Simulation summary

We ran r²SCAN on Ti2WPt in P4/mmm and found that its mean Bader charge (Ti) is 1.34 e, its mean Bader charge (W) is -1.11 e and its mean Bader charge (Pt) is -1.58 e.